Simulation summary

formula & space group & case & functional & conduction-band effective mass [mₑ] \\
\hline
ClPZr & P3m1 & - & PBE+D3(BJ) & 1.15 \\
Al$_3$Ga$_2$InN$_6$ & Cm & -2.4% biaxial strain parallel to (010) & PBE+D3 & 0.24 \\
ordered InSe$_{0.75}$S$_{0.25}$ & P3m1 & - & r2SCAN+D4 & 0.14 \\
orthorhombic vanadium pentoxide & Pmmn & +1% biaxial strain parallel to (100) & RPBE & 2.79 \\
Pb2ZrSnO6 & P4/mmm & at 9 GPa & DFT (PBE) & 0.28 \\
CdO$_8$W$_2$Zn & P2 & -2% biaxial strain parallel to (001) & DFT (PBEsol) & 2.16 \\
γ-tin nitride & - & at p = 12 GPa & r2SCAN meta-GGA & 0.15 \\
H$_2$O$_3$Si$_2$ & R$\bar{3}$ & under uniaxial strain of -1.2% in the [0001] direction & r2SCAN+D3(BJ) & 1.18 \\